Compound & Symmetry & Case & Theory & Remark & Result \\
\hline
Cl-exchanged β-Si$_{3}$N$_{4}$(0001) (6.0 NH$_{2}$ and 6.0 NH per nm², 4.0 NH$_{2}$→Cl exchanges per nm²) & - & one impact of a neutral 25 eV Ar atom, incident along the normal, aimed at a point 0.1 Å from the highest Si atom, on a line that passes 0.53 Å from H 0.8 Å above the top and 0.93 Å from N at the top, slab at 0 K, depths below the host's highest atom, negative above it & r2SCAN molecular dynamics & the total energy wasn't well conserved; one trajectory, not a mean & kinetic energy of the substrate at t = 187 fs 7.70 eV; kinetic energy of the substrate at t = 227.6 fs 6.00 eV \\
N$_{2}$H$_{4}$* + F* → NH$_{2}$NH* + HF* over Ir(211) at an F precoverage of 12.8 per nm² & - & 1.09 nm² cell & optB88-vdW//rev-vdW-DF2 & the same calculation in rev-vdW-DF2 missed its lab check on clean surfaces' barriers; the layer rearranges into a higher form than its reference, and a lower one may exist; an adsorbed state may be short-lived & reverse barrier height, E$_{b}$,rev, from products at infinite separation on the surface 0.74 eV \\
bare Cu(111) & - & C atom (bonded to 3 H and C; one of 6 alike) of intact adsorbed W(NtBu)2(NMe2)2, coverage 0.67 per nm² & r2SCAN ΔSCF on r2SCAN+rVV10 geometries & its lab check passed, but had no case like this; the hole is probably overscreened in this small cell; a charge-transfer final state, so the main line may lie higher & E$_{B}$(C 1s) (E$_{F}$ = 0, calibrated to one experimental line) 285.21 eV \\
amorphous InGaZnO$_{4}$ cooled from the melt at 270 K/ps & - & Ga atom (bonded to 4 O; 2.54 Å from the defect) at an O vacancy with one H 4.6 Å away (charge +1; as H on metal; the missing O was bonded to 1 In and 3 Zn; the metals nearest to the vacant site are Zn at 1.9 Å, Zn at 2.3 Å, In at 2.6 Å, Zn at 2.9 Å and Ga at 3.2 Å) & HSE06 on r2SCAN geometries & such values missed their lab check; a learned potential made the glass; includes a lasting rearrangement of the glass; the sign means little, as η is near 1 & ⁷¹Ga quadrupole coupling constant (C_Q) -18.8 MHz \\
Co in place of Si at the CSL interface of tetragonal MoSi$_{2}$(110) with β-Si$_{3}$N$_{4}$(0001) & - & one solute atom per 0.53 nm², matched at 3:1 surface cells, rotated by 29.9°, Si3N4 strained by 3.1% and 2.8% & DFT (PBEsol) & the same calculation in r2SCAN missed its lab check; an idealized interface, with no sites tried inside the Si3N4; the fracture surfaces are metastable & free-surface minus interface segregation energy per solute atom (Rice-Wang, negative = embrittling), with the solute on the MoSi$_{2}$ fracture surface -0.39 eV \\
alpha-aluminium oxide & - & carbon–zirconium complex (CAl–ZrAl), charge +1, spin 1/2, about C3 symmetry, nucleus: Al with 6 O at 1.77 to 2.21 Å, 3.0 Å from the atom with the most spin, mean of 3 alike & DD-PBE0 on HSE06 geometries & this charge is never the stable one & spin density integrated over the atom's Voronoi cell 0.003 electrons \\
(001)-oriented polar orthorhombic Hf$_{0.5}$Zr$_{0.5}$O$_{2}$ (space group Pca2_1) between short-circuited (110)-oriented tungsten electrodes & - & 8 cation planes thick, ordered alloy, bcc W strained to fit the film, abrupt single-domain model, polarization counted from cubic fluorite, with Mo in place of all the outermost cations and 1 O added for each outermost cation at its top interface, at the bottom electrode & PBEsol on r2SCAN+rVV10 geometries & the same calculation in r2SCAN+rVV10 missed its lab check; sensitive to spin; includes any change in the interface's bonding & ΔΦ$_{B}$ for electrons (P away from electrode − P toward electrode) -0.43 eV \\
tungsten mononitride (WN) & Pm$\bar{3}$m & diffusion of interstitial argon, at rest Ar takes a site of N and pushes that atom out, under 1 bar of Ar, as if the solution stayed dilute and no compound formed & PBEsol + harmonic transition-state theory on rescaled r2SCAN geometries and vibrations & not checked against measurements; the lowest interstitial has a host atom off its site, which may take a high barrier to reach; in the undisturbed crystal it would dissolve less, bind to vacancies much more strongly and perhaps move faster; the small cell strains the interstitial, raising its energy; one saddle of the network is mostly a move of host atoms, with an assumed prefactor; a lower path may have been missed; reaching this path from the most stable site may cost more & log10 P (permeability in atoms/m/s, T = 100 °C) -150.5; log10 P (permeability in atoms/m/s, T = 400 °C) -76.7; log10 P (permeability in atoms/m/s, T = 800 °C) -42.5 \\
a-Si$_{2}$N$_{2}$O & - & reaction Si-N + HCl → Si-Cl + H-N of one molecule with one Si-N bond, at one 1.72 Å bond picked for a low transition state, with the attacked Si bonded to 1 O and 3 N, and the leaving N to 3 Si at angles of 87° and 122° to the bond & transition-state theory on r2SCAN+rVV10 & not checked against measurements; a learned potential made the glass; may be several orders of magnitude too high; the highest of 2 saddles; the attacked bond doesn't fully break; no tunnelling or back reaction & log10 rate coefficient (s⁻¹, molecule already at the bond, 25 °C) 12.0; decadic logarithm of the rate in s⁻¹, normalised per bond, with the dissolved molecules in equilibrium with 1 bar of gas at 25 °C -0.9 \\
the reaction CH3CCHC(CH3)O* → CH3CCHCCH3* + O* on Al-terminated NiAl(100) & - & - & harmonic transition-state theory on RPBE//rev-vdW-DF2 & a lower path, on which other bonds change too, may exist & base-10 logarithm of the forward reaction rate constant in s⁻¹ at 200 °C 8.0; base-10 logarithm of the forward reaction rate constant in s⁻¹ at 300 °C 8.9; base-10 logarithm of the forward reaction rate constant in s⁻¹ at 400 °C 9.6; common logarithm of the rate constant of the back reaction in s⁻¹ per site, at 300 °C and unit coverages -2.7 \\
magnesia (MgO) & - & substitutional sulfur impurity at the oxygen site (SO), charge +1, spin 1/2, about D2h symmetry, nucleus: S with 6 Mg at 2.31 to 2.33 Å, part of the defect and with the most spin & DD-PBE0 on HSE06 geometries & - & ³³S quadrupolar coupling constant C$_{Q}$ -40.9 MHz; spin density integrated over the atom's Voronoi cell 0.528 electrons \\
C-type yttrium(III) oxide & - & fluorine–vacancy complex (FO–VY), charge -1, spin 1/2, on the Y site with 6 O at a mean 2.28 Å, about C1 symmetry, nucleus: O with 3 Y at 2.28 to 2.40 Å, with the most spin & HSE06 hybrid DFT & this charge is never the stable one & ¹⁷O principal hyperfine coupling constant (smallest in magnitude) 85.0 MHz; oxygen-17 hyperfine interaction tensor eigenvalue with the middle absolute value 86.0 MHz; ¹⁷O A-tensor eigenvalue of largest magnitude -293 MHz; A$_{iso}$^core(¹⁷O) 107 MHz \\
third transition state in the aqueous cleavage of the Si-Si bond of SiH(OSiH3)2-SiH3 (a cluster model of silicon's native oxide) by water (helped by NH3) & - & 3 further explicit waters, etchant at 1 mol/L, associative path; at this point: H transfer & B3LYP-D4/C-PCM & - & internuclear distance of the scissile Si–Si bond to the leaving group 4.091 Å; imaginary frequency (absolute value) 727 cm⁻¹ \\
amorphous In-Ga-Zn oxide (In:Ga:Zn = 1:1:2) & - & O atom (bonded to 1 In and 2 Zn; to 2 In and 2 Zn without the defect; 3.50 Å from the defect) at an O vacancy (charge +2; the missing O was bonded to 1 Ga and 3 Zn; nearest metals Zn at 2.1 Å, Zn at 2.3 Å, Ga at 2.9 Å, Zn at 2.9 Å and Zn at 3.4 Å) & r2SCAN meta-GGA & not checked against measurements; a learned potential made the glass; without the cell's charged background, about 0.2 eV higher per unit of positive charge; with the core hole its sign may differ & O 1s XPS binding energy shift (initial-state approximation) referenced to the mean of all O sites in the defect-free film 0.00 eV; O 1s binding energy shift in the initial-state approximation, relative to the same atom without the defect -0.05 eV \\
ferroelectric o-phase (Pca21) Hf$_{0.5}$Zr$_{0.5}$O$_{2}$ (001) layer between two grounded N-terminated TiN (111) contacts & - & 8 cation planes thick, ordered alloy, rock-salt TiN strained to fit the film, abrupt single-domain model, polarization counted from cubic fluorite, with 1/2 O removed for each outermost cation at its top interface, polarized toward the top interface & PBEsol on r2SCAN+rVV10 geometries & the same calculation in HSE06 missed its lab check; an electrode reconstructed & electron barrier height for polarization directed away from the interface 2.22 eV; Schottky barrier for electrons Φ$_{Bn}$ (P toward the contact) 2.41 eV; hole injection barrier at the electrode from which the polarization points away 1.85 eV; p-type SBH (polarization into the interface) 1.66 eV \\
subsurface interstitial B under the Mo(111) surface & - & 1.9 B atoms/nm², most stable site up to 2.15 Å deep & RPBE on rescaled rev-vdW-DF2 geometries & the same calculation in rev-vdW-DF2 missed its lab check on pure metals; a host atom moved far off its site & absorption energy of B relative to BH$_{3}$(g) − 3/2 H$_{2}$(g) (negative = exothermic) -0.06 eV; E − E(B on surface) 0.81 eV \\
gaseous Co(CO)2(NO)(NCMe)⁻ & - & doublet, in loosely held pieces, anion of: (acetonitrile)dicarbonyl(nitrosyl)cobalt & ωB97X-D3(BJ) & - & distance between the closest pair of cobalt and carbon atoms 1.766 Å; distance between the closest pair of cobalt and nitrogen atoms 1.707 Å \\
amorphous In-Ga-Zn oxide (In:Ga:Zn = 1:4:1) & - & O atom (bonded to 2 Ga and 1 Zn; 3.88 Å from the defect) at an O vacancy (charge 0; the missing O was bonded to 3 Ga; nearest metals Ga at 1.2 Å, Ga at 1.7 Å, Ga at 3.0 Å, Zn at 3.1 Å and Ga at 3.5 Å) & LAK on r2SCAN geometries & such values missed their lab check; a learned potential made the glass & ¹⁷O C_Q 5.38 MHz \\
Mg-doped m-HfO$_{2}$ (P21/c), 3.12 cat% Mg, with 1.56% compensating O vacancies & - & clamped to the polar phase's (001) plane at +2% biaxial strain, in its own lowest orientation, one quasi-random Hf31MgO63 cell & DFT (PBEsol) & not checked against measurements & relative energy with respect to the ferroelectric Pca2_1 film -91.4 meV per formula unit \\
Si dangling bond (backed by two O and one Si) with Al in place of the Si near the interface of SiO2 on Si(001) (model 2) & - & 0.9 Å into the amorphous SiO2 from interface 1 & HSE06 hybrid DFT & one site in one model; the defect moves or rebonds away from this site; this method missed its lab check & A$_{iso}$(29Si) of the atom with the highest spin population, q = -1 -286.5 MHz \\
Ru substituting for Si at the Σ9 (221)[1-10] symmetric tilt grain boundary in fluorite CoSi2 & - & 2.36 solute atoms per nm² & LAK + Landauer transport & the same calculation in r2SCAN missed its lab check on pure metals' clean boundaries; may not be converged & Δγ$_{GB}$ (specific resistance change from the clean GB) 0.89 fΩ m²; RA 2.95 fΩ m²; mean electron reflectance 70.4 %; Landauer conductance per unit cross-sectional area 0.2388 ×10¹⁵ S/m² \\
monoclinic HfO2 & P21/c & Ca on Hf's site next to a vacancy of O, charge -1, spin 1/2, on the O site with 3 Hf at a mean 2.08 Å, about C1 symmetry, nucleus: O with 3 Hf at 2.09 to 2.22 Å and 1 Ca at 2.33 Å, 4.52 Å from the atom with the most spin & r2SCAN on HSE06 geometries & - & ¹⁷O quadrupole coupling constant 2.03 MHz; spin density integrated over the atom's Voronoi cell 0.037 electrons \\
4L GaSe (AbbA/CaaC/AbbA/BccB) & - & sites lettered from the bottom, anions in capitals & optB86b-vdW & not checked against measurements & valence band edge referenced to the upper vacuum level -5.420 eV; vacuum-aligned CBM (top-side vacuum reference) -4.307 eV \\
reaction of WF$_{4}$I$_{2}$ with HI to form WF$_{3}$I$_{3}$ and HF in the gas phase & - & - & ωB97M-V//ωB97X-D3(BJ) & this method missed its lab check on transition metals' reaction enthalpies & enthalpy change from reactants to products at 298 K 60.7 kJ/mol; molar Gibbs energy change on reaction at 100 °C and a pressure of 1 bar 57.7 kJ/mol; molar Gibbs energy change on reaction at 200 °C and a pressure of 1 bar 57.2 kJ/mol; molar Gibbs energy change on reaction at 300 °C and a pressure of 1 bar 56.9 kJ/mol; molar Gibbs energy change on reaction at 400 °C and a pressure of 1 bar 56.5 kJ/mol \\